DFT results

With DFT-r2SCAN, we obtain for CdFeNb2O7 (Ima2) a maximum local spin moment of 3.660 μB.